LAK run on AlB2N2P (space group #156), under biaxial strain of -2% in the (0001) plane finished: volume = 9.4 Å³ per atom